We ran r²SCAN on an In atom (with a share of the trapped electrons; neighbours O at 2.07, 2.22 and 2.26 Å; nearest metal In at 2.81 Å; 4.02 Å from the defect) at an O vacancy holding one H (charge -1; as H on metal; the missing O was bonded to 2 Ga and 1 Zn; nearest metals Ga at 1.8 Å, Zn at 2.0 Å, Ga at 2.8 Å, Zn at 3.1 Å and Zn at 3.6 Å) in low-density non-crystalline InGaZnO4 (mass density 5.24 g/cm³) (remark: a learned potential made the glass; it may ionize in a larger cell; metals trap two of the electrons, and in HSE06 such forms are almost never as stable as charge +1) and found that its change in s-orbital occupation in the atomic sphere relative to the same atom in the defect-free structure is 0.24.